Calculated properties

Compound & Symmetry & System & Functional & Result \\
\hline
Ga$_{6}$P$_{4}$SbAs & C222 & neutral arsenic-on-phosphorus antisite defect (AsP) (site 2 of 2), 48-atom simulation cell, with respect to the elemental phases & HSE06 & E$_{form}$ 0.05 eV \\
magnesium hafnate (MgHfO$_{3}$) & R$\bar{3}$ & (10$\bar{1}$1) slab, 17.5 Å thick film & LDA & conduction band minimum below the vacuum level 2.91 eV \\
PdRhAs & P4/nmm & (100) slab, 7.7 Å thick film & HSE06 & electronic DOS in a window of about ±0.2 eV centered on the Fermi energy 0.333 states/eV per atom \\
CoPt2Pd & R-3m & (11-20) surface, 6.8 Å film & HSE12 & total magnetic moment per atom 0.86 μB per atom \\
AlCoIrTi & P4mm & nickel-on-iridium substitution (NiIr), 1-in-8 replacement & PET-OMat-S (machine-learned potential) & substitution energy E$_{sub}$ 0.83 eV \\
Zn$_{2}$BeMgTe$_{4}$ & Pm & - & PET-MAD-S 1.6 (machine-learned potential) & compression modulus 45 GPa \\
BeAg2SnTe4 & I-42m & Pb substituting for Ag, 1 in 8 & r2SCAN & lattice constant a 6.150 Å; length of lattice vector c 13.26 Å; average distance from the impurity site to the 4 nearest atoms 3.076 Å; relative change in mean atomic volume 3.243 % \\
SnCdRb$_{2}$ & Cmcm & neutral rubidium interstitial (Rb$_\text{i}$), 32 atoms/cell & HSE06 & calculated largest spacing between adjacent energy levels near the Fermi level 0.318 eV; largest local spin magnetic moment μ$_{spin}$ 0.016 Bohr magnetons \\